Simulation summary

KIn5S8 [C2/m], neutral In vacancy (site 3 of 3), 28-atom cell
functional: GGA-PBEsol
remark: doubtful: the cell, or its vacuum, may be too small for this result
maximum spin magnetic moment on a single atom: 0.232 μB

hexagonal gadolinium indate, N dopant on an O site (N_O) (site 4 of 4), 1 in 18
functional: GGA-PBEsol
maximum spin magnetic moment on a single atom: 6.875 μB

(001) Cs4RuO4 surface [#87], 8.8 Å film
functional: r²SCAN+D3(BJ)-ATM
remark: not the ground state
maximum spin magnetic moment on a single atom: 1.183 μB

NiBi2O6 [#136]
functional: SOGGA
remark: doubtful
maximum spin magnetic moment on a single atom: 0.816 μB

KMnSbI6 [P312], (11-20) surface, 3.8 Å film
functional: r²SCAN
remark: doubtful: the result may have an error that comes from the set-up or the analysis
maximum spin magnetic moment on a single atom: 4.505 μB

CoPd [#156]
functional: HSE
maximum spin magnetic moment on a single atom: 2.351 μB
experiment: CoPd (phase not stated): ordered moment 1.97 μB (for Co, neutron diffraction)

(100) CaNi2O5 surface [#59], 5.4 Å film
functional: GGA-PBEsol
maximum spin magnetic moment on a single atom: 0.694 μB

BaIrPtO6 [#149]
functional: LAK
maximum spin magnetic moment on a single atom: 1.498 μB

AgCrTiS4 [#24]
functional: r²SCAN
maximum spin magnetic moment on a single atom: 2.892 μB

CaNiPt3O8 [#166]
functional: r²SCAN
maximum spin magnetic moment on a single atom: 1.700 μB

NpOS [#129]
functional: BEEF-vdW
maximum spin magnetic moment on a single atom: 3.230 μB

BaRhBiO6 [#149]
functional: r²SCAN+rVV10
maximum spin magnetic moment on a single atom: 0.981 μB

Eu3GaO6 [#36]
functional: MS1
maximum spin magnetic moment on a single atom: 5.988 μB

(110) Ti2V2GaS8 surface [#44], 14.5 Å film
functional: HISS
maximum spin magnetic moment on a single atom: 2.292 μB

Cu4CrFeSi2Se8 [#38]
functional: HSE
maximum spin magnetic moment on a single atom: 3.688 μB

TlCrBF6 [P1]
functional: r²SCAN
maximum spin magnetic moment on a single atom: 3.702 μB
median optical excitation energy: 9.268 eV

MnIn2HfO6 [#146]
functional: BLYP
maximum spin magnetic moment on a single atom: 4.436 μB

CsCrP2S7 [#5], As dopant on a S site (As_S) (site 1 of 4), 1 in 28
functional: PBEsol+U
maximum spin magnetic moment on a single atom: 3.152 μB

CrSbSe [#198]
functional: r²SCAN
maximum spin magnetic moment on a single atom: 3.160 μB

CoO [P63mc], (10-10) surface, 11.7 Å film
functional: TASK
remark: not the ground state
maximum spin magnetic moment on a single atom: 2.819 μB

strontium dialuminate [#15], Zr dopant on an Al site (Zr_Al) (site 1 of 2), 1 in 8
functional: LDA
remark: doubtful: differences from other cells or methods may come from unequal k-meshes, smearings or other settings
maximum spin magnetic moment on a single atom: 0.409 μB

BaBOF3 [#14], Se dopant on a F site (Se_F) (site 2 of 3), 1 in 24
functional: HSE
remark: doubtful: two programs disagree under PBEsol
maximum spin magnetic moment on a single atom: 0.763 μB

SrMoF6 [C2]
functional: GGA-PBEsol
maximum spin magnetic moment on a single atom: 1.680 μB

Sc7NiBr12 [R-3]
functional: EV93
maximum spin magnetic moment on a single atom: 0.548 μB

(001) CuZn2P2O8 surface [#2], 6.1 Å film
functional: GGA-PBEsol
maximum spin magnetic moment on a single atom: 0.602 μB

InGa2Al3P6 [#156], neutral Ga on the P site (Ga_P) (next to 4 Ga), 48-atom cell
functional: WC
maximum spin magnetic moment on a single atom: 0.000 μB

Ga3Al3AsSb5 [#156], neutral Ga on the Sb site (Ga_Sb) (site 1 of 5), 36-atom cell
functional: LDA
maximum spin magnetic moment on a single atom: 0.000 μB

NaSrRu2O6 [#26], neutral vacancy on the Na sublattice (V_Na), 40-atom cell
functional: r²SCAN
maximum spin magnetic moment on a single atom: 1.464 μB

NiTi2O5 [Cmcm]
functional: AM05
maximum spin magnetic moment on a single atom: 1.494 μB

CsVS3, (100) film, about 10 Å thick (on the ordered crystal's own axes)
functional: GGA-PBEsol
maximum spin magnetic moment on a single atom: 0.720 μB

(001) manganese hexafluorotitanate surface [#225], 15.8 Å film
functional: HSE
maximum spin magnetic moment on a single atom: 4.454 μB

(110) Sc2CrF8 surface [#12], 5.1 Å film
functional: r²SCAN+SOC
maximum spin magnetic moment on a single atom: 3.741 μB
magnitude of the largest atomic orbital magnetic moment: 0.028 μB